* Gd-Bi compound Gd5Bi3 in P6_3/mcm: r2SCAN+rVV10 nearest neighbours (Gd–Bi) 3.14 Å, nearest neighbours (Gd–Gd) 3.20 Å
* lithium nickel cobalt fluoride (LiNiCo2F8) in Cmmm: r2SCAN+U nearest neighbours (Co–F) 1.92 Å, nearest neighbours (Ni–F) 2.00 Å, nearest neighbours (Li–F) 2.02 Å
* Mg-V-Al compound Mg3V2Al18 in Fd-3m: r²SCAN nearest neighbours (V–Al) 2.57 Å, nearest neighbours (Al–Al) 2.69 Å, nearest neighbours (Mg–Al) 3.10 Å, nearest neighbours (Mg–Mg) 3.13 Å
* Sc-Ir-Cu compound Sc5Ir4Cu in P4/mmm: r²SCAN nearest neighbours (Sc–Ir) 2.77 Å, nearest neighbours (Sc–Cu) 2.82 Å